DFT results

r2SCAN meta-GGA gives Ga_Si at the Si core of the Frank partial bounding an intrinsic stacking fault in silicon carbide in P63mc (4H polytype, b = 1/4[0001], ξ along ⟨11-20⟩, faulted (0001) plane, lowest-energy core among those searched, 12.3 Å line length per defect) (remark: this method missed its lab check in Si; the clean core has a lower form, which was corrected for) a dislocation binding energy for a Fermi level 0.57 eV above the valence band maximum, positive if attractive of 2.11 eV and a dislocation binding energy for a Fermi level 1.74 eV above the valence band maximum, positive if attractive of 0.73 eV.